Computed values

2H-WS2 (P63/mmc) with Tc on 4.17% of the W sites (7.7×10²⁰ cm⁻³), bulk layered crystal, periodic array of neutral dopants, at the undoped r2SCAN+rVV10 lattice, site symmetry mm2, no spin-orbit coupling | LAK on r2SCAN+rVV10 geometries (remark: not checked against measurements; another form is close in energy, and other methods may prefer it) | centroid of the lowest minority-spin Tc d-derived conduction-band level above the VBM 1.45 eV | lowest minority-spin conduction-band Tc d level, bottom relative to E<sub>VBM</sub> 1.26 eV | maximum energy of the lowest minority-spin Tc d-like conduction-band resonance above E<sub>VBM</sub> 1.63 eV | filling of the lowest minority-spin Tc d level in the conduction band 0.0 % | share on Tc of the lowest minority-spin Tc d level in the conduction band 32 %